Simulation summary

When an O atom (bonded to 1 In, 1 Ga and 1 Zn; 3.18 Å from the defect) at interstitial H (charge -1; as a hydroxyl; nearest metals In at 2.6 Å, In at 2.6 Å, Ga at 2.7 Å, Ga at 2.8 Å and In at 2.8 Å) in a-InGaZnO4 at a low density of 5.24 g/cm³ is calculated with r²SCAN (remark: not checked against measurements; a learned potential made the glass; metals trap two of the electrons, and in HSE06 such forms are almost never as stable as charge +1; without the cell's charged background, about 0.2 eV higher per unit of positive charge; with the core hole its sign may differ), the O 1s BE shift (initial state only) vs. mean O BE of the defect-free film is -0.06 eV and the initial-state oxygen 1s core-electron binding energy minus that of the same atom without the defect is -0.12 eV.